Computed values

XeF₂ on θ-TaN(0001) capped by one full layer of NH standing in for the next N layer, coverage 1.12 per nm², reacted: split into Xe (unbound) and 2 × HF (with H from the surface, unbound), 2 Xe-F bonds opened; rev-vdW-DF2 (remark: an idealized termination); minimum F-H distance between adsorbate F and surface H: 0.99 Å